AlIn2As2Sb [Imm2], +2% uniaxial deformation along [001] | DFT (LDA) | lowest zone-centre optic mode frequency (negative when imaginary): 45.75 cm^-1
CdZn7O8 [Amm2] | MACE-MPA-0 (machine-learned potential) | lowest zone-centre optic mode frequency (negative when imaginary): 56.74 cm^-1